Simulation summary

formula, system, theory, remark, In 1s BE shift (initial state only) vs. mean In BE of the defect-free film [eV], "initial-state contribution to the In 1s binding energy shift, referenced to the same atom with no defect present [eV]"
glassy InGaZnO4, "In atom (neighbours O at 2.12, 2.14, 2.21 and 2.31 Å; H at 1.80 Å; nearest metal In at 3.14 Å; 1.8 Å from the defect) at an O vacancy holding one H (charge -1; as H on metal; the missing O was bonded to 2 In and 2 Zn; nearest metals In at 2.0 Å, Zn at 2.0 Å, In at 2.5 Å, Zn at 2.8 Å and Ga at 3.6 Å)", r2SCAN meta-GGA, "not checked against measurements; a learned potential made the glass; it may ionize in a larger cell; metals trap two of the electrons, and in HSE06 such forms are almost never as stable as charge +1; without the cell's charged background, about 0.2 eV higher per unit of positive charge; with the core hole its sign may differ", 0.53, 0.46